DFT-PBE gives Cu3Au-type Ni3Mn a total magnetic moment per atom of 1.16 μB per atom. In the lab, it shows a saturation moment per atom of 1.02 μB (atomically ordered).

PBE+D3(BJ) predicts that a neutral vacant Se site (site 3 of 3) in ordered MoS0.5Se1.5 (P3m1) (cell size N_atoms = 24) has a computed HOMO-LUMO energy gap ΔE_HL of 0.000 eV.

r²SCAN+rVV10 gives a F-on-O substitution (next to 2 Ta and 1 W) in WTaO4 (P-42_1m) (substitution level 1/16) a near-Fermi-level density of states (DOS, window half-width ≈ 0.4 eV) of 0.322 states/eV per atom.

DFT-PBEsol predicts that a Ba-on-Cs substitution in Cs2Hg3S4 (Ibam) (25% Ba doping) has an a-axis lattice constant of 6.530 Å, a unit cell dimension b of 11.15 Å, a cell parameter along the c axis of 14.06 Å, an average distance from the impurity site to the 6 nearest atoms of 3.235 Å and a lattice volume change on a per-atom basis of -0.949 %.

DFT-PBE predicts that a (10-10) slab of GaSb (approximately 8 Å thick, with P on the outermost Sb sites) has an E_vac − E_CBM of 4.61 eV.

LAK predicts that a Hf-on-Zr substitution in D023 ZrAl3 (10% Hf doping) has a near-Fermi-level density of states (DOS, window half-width ≈ 0.4 eV) of 0.248 states/eV per atom.

DFT (LDA) gives a Si-on-C substitution (site 2 of 2) in TiMoCN (P3m1) (substitution level 1/8) a near-Fermi-level density of states (DOS, window half-width ≈ 0.4 eV) of 0.503 states/eV per atom.

r²SCAN+rVV10 gives a neutral vacant Pt site in Mn2PtNi5 (P4/mmm) (cell size N_atoms = 32) a net spin magnetisation per cell of 42.99 μB and a highest spin magnetic moment among all atomic sites of 3.619 μB.

DFT-r2SCAN gives a HfSiC2(11-20) slab (P3m1) (10.1 Å thin film) an E_vac − E_CBM of 2.29 eV.

PET-OMat-S (machine-learned potential) gives a VWGe2Si2(010) slab (Cmmm) (12.0 Å thin film) a surface energy of 1.59 J m⁻².

SevenNet-0 (machine-learned potential) gives a Si-I(111) slab (film thickness: 9.4 Å, termination: H) an excess energy per unit surface area vs. the bulk and free H2 molecules of -0.035 J m⁻².

PBE+D3(BJ) gives 3R-MoSSe (R3m) a formation energy from the elements of -0.84 eV per atom.

DFT-PBEsol gives a GdYN2(110) slab (P4/mmm) (9.8 Å thin film) a near-Fermi-level density of states (DOS, window half-width ≈ 0.2 eV) of 0.016 states/eV per atom and a highest spin magnetic moment among all atomic sites of 6.784 μB.

DFT (LDA) predicts that Hg2AsI (R3m) has an average volume per atom of 32.0 Å³/atom.

GFN1-xTB (tight binding) predicts that Si6GeC5 (Cm) has an average volume per atom of 13.0 Å³/atom.

rev-vdW-DF2 predicts that a neutral S-on-Ta antisite in TaMoS3Se (P3m1) (cell size N_atoms = 24) has a near-Fermi-level density of states (DOS, window half-width ≈ 0.4 eV) of 0.156 states/eV per atom.

DFT-PBEsol gives Y2ScAlO6 (R3) a crystal density of 4.796 g/cm³, a mean NN distance of 2.013 Å, an a-axis lattice constant of 5.379 Å, a cell parameter along the c axis of 14.33 Å, a mean separation ⟨d⟩ between aluminum and its 6 closest neighbors of 1.960 Å and a mean separation ⟨d⟩ between scandium and its 6 closest neighbors of 2.128 Å.

DFT-PBE gives Ni2MnFe (P4/mmm) (remark: doubtful) a formation energy from the elements of -0.02 eV per atom.

DFT-r2SCAN gives the (11-20) surface of AuCu (P-6m2) (4.3 Å film) (remark: doubtful) a near-Fermi-level density of states (DOS, window half-width ≈ 0.2 eV) of 0.226 states/eV per atom.

DFT (LDA) predicts that MnCoSeTe (P3m1) has a near-Fermi-level density of states (DOS, window half-width ≈ 0.2 eV) of 1.032 states/eV per atom, a mean carrier speed at the Fermi energy of 2.551 10⁵ m/s, a spin polarization near E_F of -39.05 % and a highest spin magnetic moment among all atomic sites of 3.812 μB.

DFT-PBE gives ordered MgTe0.25S0.25Se0.5 (I-42m) (remark: doubtful) a highest phonon frequency at q = 0 for the cell used in the calculation of 382.8 cm^-1.

DFT-PBEsol gives the (100) surface of Zr2N (P42/mnm) (5.4 Å film) a work function Φ of 3.46 eV.

DFT-PBE gives an ordered Ge0.25Si0.75(001) slab (Cmcm) (film thickness: 7.8 Å, termination: H) an excess energy per unit surface area vs. the bulk and free H2 molecules of 0.167 J m⁻².

DFT (LDA) predicts that ordered Mg0.25Cd0.25Zn0.5O (P3m1) has an average volume per atom of 12.4 Å³/atom.